First-principles data

compound	space group	system	functional	shortest O-Co interatomic distance [Å]
Co	#225	Ru_Co + O_i defect complex, 108-site supercell, 2.03 Å apart, sharing 4 host neighbours, O beside 5 Co	r2SCAN	1.88